Computed values

gas-phase dissociation Ru(OMe) → Ru + OCH3
functional: ωB97M-V//ωB97X-D3(BJ)
remark: not checked against measurements; an atom's spin-orbit lowering may be too small
0 K bond dissociation energy: 2.88 eV

gaseous GaEt2, name: diethylgallium
functional: ωB97M-V//ωB97X-D3(BJ)
Ga 4p character of the orbital vacated on vertical ionization: 40 %
Ga 4s character of the orbital vacated on vertical ionization: 22 %
C 2p character of the orbital vacated on vertical ionization: 20 %
H 1s character of the orbital vacated on vertical ionization: 6 %
weight of the vertical-ionisation hole orbital outside the span of the occupied free-atom shells: 8 %
RMS radius of the orbital vacated by vertical ionization: 1.9 angstrom

monoclinic HfO2 [P21/c], interstitial Fe
functional: r2SCAN meta-GGA
Bader charge on Fe for defect charge state q = +4: 1.76 e
Bader charge on Fe for defect charge state q = +3: 1.50 e
Bader charge on Fe for defect charge state q = 0: 0.58 e
Bader charge on Fe for defect charge state q = -1: 0.23 e
Bader charge on Fe for defect charge state q = -2: -0.09 e

F-Ge(100) surface (2×1, 1 F on each dimer atom), etch step (*Ge)GeF3 + HF(g) → *GeH + GeF4(g) (HF breaking the last Ge-Ge back bond; once the site has reacted with 2 F2), simulation box with 1.28 nm² in-plane area
functional: r²SCAN+rVV10
remark: this method missed its lab check on barriers; a higher saddle may lie on the way
intrinsic activation barrier (referenced to the adsorbed reactants): 1.95 eV
transition-state energy minus the sum of the isolated reactant energies: 1.30 eV

cubic diamond (C), substitutional K, q = +1, 2 unpaired spins, without phonon-carrier scattering
functional: r²SCAN + T-matrix and Boltzmann transport
remark: this method missed its lab check on dopants that give free carriers; leaves out scattering by the defect's spin or reorientation
defect concentration at which κ_latt(300 K) is 10% below its defect-free value: 1.3e+18 per cm³
defect concentration at which κ_latt(300 K) is 50% below its defect-free value: 1.9e+19 per cm³

hydroxylated β-Ga2O3 substrate, (010) face, OH site density 5.8 nm^-2 (terminal) and 5.8 nm^-2 (bridging), reaction O-GaMe2* + O3 → O-GaMe(OOOMe)* (oxidant's insertion; following O-H* + GaMe3 → O-GaMe2* + CH4; the grafted Ga is bonded to one O and one OH of the surface), slab model with a 1.37 nm² lateral cell
functional: HSE06-D3(BJ)//r²SCAN+rVV10
remark: not checked against measurements
ΔE_rxn from the separated reactants to the product: -3.42 eV

Hf(OMe)4 adsorbed on Ru(0001), with a quarter layer of O in hcp hollows (2×2), molecular adsorption, coverage 0.99 nm⁻²
functional: rev-vdW-DF2
shortest Hf-Ru bond length between adsorbate and surface: 2.80 angstrom

gaseous ReCl4⁺, triplet, cation of: rhenium tetrachloride
functional: ωB97X-D3(BJ)
vibrational zero-point energy: 0.152 eV
lowest harmonic wavenumber ν̃_min: 98 cm⁻¹
highest harmonic frequency ω_max: 483 cm⁻¹

adsorbed CCHC on Al-terminated Al3Ti(110)
functional: rev-vdW-DF2
Bader net charge Q_ads: -3.37 e
Δφ on adsorption at 1.4 nm² per adsorbate: 0.03 eV
wavenumber of the stiffest harmonic adsorbate mode: 2861 cm⁻¹

Si(100)-(2×1) slab fully Br-capped at the dimers, one Br per dimer atom, etch step (*Si)2SiBr2 + Br(g) → (*Si)SiBr3 + *Si• (Br• breaking the Si-Si back bond; once the site has reacted with 1 Br2), periodic surface cell, 1.18 nm² in area
functional: HSE06-D3(BJ)//r²SCAN+rVV10
remark: not checked against measurements; includes the strain of a crowded layer; one ligand starts as a bridge to another atom; other bonds change too; without the halogen atom's spin-orbit coupling
ΔE from the separated reactants to the product: -0.64 eV

intermediate in the aqueous cleavage of the Si-Si bond of Si(OH)3-SiH3 (a cluster model of silicon) by HF2⁻, 2 further explicit waters, etchant at 1 mol/L, associative path; at this point: adduct
functional: ωB97M-V/SMD//B3LYP-D4
Wiberg bond index of the Si–Si bond to the leaving group: 0.86
net atomic charge of the silicon centre from intrinsic atomic orbitals: 1.57 e
IAO atomic charge on the departing Si atom: 0.24 e
Wiberg bond index (WBI) for the new Si-F bond: 0.43

dissociation step Mo(NH2)(CO)3(ad) → Mo(NH2)(CO)2(ad) + CO(ad) on β-Mo2N(001) with mixed Mo/N termination
functional: harmonic transition-state theory on optB88-vdW//rev-vdW-DF2
remark: the same calculation in rev-vdW-DF2 missed its lab check on barriers
log₁₀ of the forward rate constant k_f (s⁻¹) at 200 °C: 9.7
log₁₀ of the forward rate constant k_f (s⁻¹) at 300 °C: 10.2
log₁₀ of the forward rate constant k_f (s⁻¹) at 400 °C: 10.5

the gas-phase ion-pair formation e⁻ + AsO2Br → AsO2⁺ + Br⁻ + e⁻
functional: CCSD(T)//ωB97X-D3(BJ)
remark: not checked against measurements
reaction threshold energy from thermochemistry at 0 K: 9.52 eV

a-In–Ga–Zn–O with cation ratio In:Ga:Zn = 1:2:1, Ga atom (bonded to 4 O; 3.37 Å from the defect) at an O vacancy (charge +2; the missing O was bonded to 3 Ga; nearest metals Ga at 2.0 Å, Ga at 2.1 Å, Ga at 2.2 Å, Zn at 2.7 Å and Zn at 3.1 Å)
functional: r2SCAN meta-GGA
remark: not checked against measurements; a learned potential made the glass; without the cell's charged background, about 0.2 eV higher per unit of positive charge; with the core hole its sign may differ
Ga 1s XPS binding energy shift (initial-state approximation) referenced to the mean of all Ga sites in the defect-free film: -0.05 eV
Ga 1s binding energy shift in the initial-state approximation, relative to the same atom without the defect: 0.13 eV

a-InGaO (In:Ga = 3:1), O atom (bonded to 4 In; 2.44 Å from the defect) at interstitial H (charge -1; as a hydroxyl; nearest metals In at 2.6 Å, Ga at 2.6 Å, In at 2.8 Å, In at 2.8 Å and In at 3.1 Å)
functional: LAK on r²SCAN geometries
remark: such values missed their lab check; a learned potential made the glass; it may ionize in a larger cell; metals trap two of the electrons, and in HSE06 such forms are almost never as stable as charge +1; includes a lasting rearrangement of the glass
C_Q(¹⁷O): 2.67 MHz

monoclinic HfZrO4 [Pc], Al substitutional on Hf, polar orthorhombic phase, Hf and Zr in alternate (001) planes, charge +1, spin 1, about C1 symmetry, nucleus: O with 1 Al at 1.88 Å and 2 Zr at 2.06 to 2.22 Å, 2.61 Å from the atom with the most spin
functional: r²SCAN on HSE06 geometries
remark: a lower, rearranged state exists; the sign means little, as η is near 1
¹⁷O quadrupolar coupling constant C_Q: -2.35 MHz